the Ag-Au-Cu-Sn compound AgAu4CuSn6 (R3) was studied in PET-OMAD-S (machine-learned potential), where its ΔE_f equals -0.14 eV atom⁻¹. Within DFT-PBEsol, lutetium niobate (LuNbO4) (P21) (remark: doubtful) is found to have a hole effective mass m_h* harmonically averaged over directions of 1.983 m_0. Within DFT-PBEsol, the (11-20) face of InAlPBi (R3m) (t_film = 8.6 Å) is found to have a calculated smallest direct gap of 0.856 eV. Within HSE06@PBE, a Ge substitutional (Ge_{Si}) in silicon (Si) (R-3m) (1-in-32 doping, with +1% equibiaxial strain parallel to (111)) (remark: doubtful: the k-points may have missed a band edge, or a crossing of bands) is found to have a calculated max. energy gap near E_F of 1.115 eV and a calculated energy separation between the highest filled and lowest empty states of 1.115 eV. In the lab, Si (Fd-3m) shows a band gap of 1.14 eV (undoped). An Au-on-Cu substitution (Au_{Cu}) in CoCuO4 (cobalt copper oxide) (Cmmm) (substitution level 1/4) was studied in DFT-PBEsol, where its near-Fermi-level density of states (DOS, window half-width ≈ 0.4 eV) equals 0.678 states/eV per atom, its spin polarization ratio near the Fermi energy equals -25.15 %, its total spin magnetic moment of the cell equals 7.628 μ_B and its highest spin moment of any atom equals 0.955 μ_B. The (0001) face of Li-Mg compound LiMg2 (P63/mmc) (t_film = 15.1 Å) was studied in r²SCAN+D3(BJ) (remark: doubtful: it includes the strain energy of another functional's geometry), where its surface energy per unit area equals 0.88 J/m2. MgCd2ZnTe4 (Amm2) was studied in DFT-PBE, where its cell volume per atom equals 34.0 Å3/atom. Within DFT (LDA), the (11-20) face of PbFCl (P63/mmc) (t_film = 6.4 Å) is found to have an IP of 6.26 eV. Within HSE06@PBE, the (11-20) face of CdMgS2 (cadmium magnesium sulfide) (P3m1) (t_film = 4.1 Å) is found to have an IP of 7.17 eV. Within DFT-PBE, neutral antisite Ag on the S sublattice (Ag_{S}) (next to 1 Ag and 3 Al) in AgAl5S8 (silver aluminum sulfide) (F-43m) (pure-element reservoirs, 28-atom supercell) is found to have an E_form of 3.93 eV. The (11-20) surface of Pb4SnSe3Te2 (R3m) (8.9 Å film) was studied in DFT-PBE, where its electron affinity (EA) equals 3.73 eV. Within PBE+D3(BJ), a sheet of rhombohedral Bi2Se3 (R-3m) (2 layers) is found to have a cleavage energy of 0.41 J/m2. A P-on-S substitution (P_{S}) (next to 2 Zr) in calcium zirconium sulfide (CaZrS3) (Pnma) (substitution level 1/24) was studied in DFT (LDA) (remark: doubtful: it includes the strain energy of another functional's geometry), where its substitutional energy equals 2.60 eV. Mn6AlGaC2 (manganese aluminum gallium carbide) (Fm-3m) was studied in DFT-r2SCAN, where its net magnetic moment μ equals 1.92 μB/atom. Within DFT-PBEsol, the (010) face of Al2AsP (Pmc21) (t_film = 6.8 Å) is found to have an IP of 5.37 eV. Within DFT-PBEsol, the (001) face of MoPt2-type VNi2 (t_film = 7.5 Å) is found to have a surface energy per unit area of 3.08 J/m2.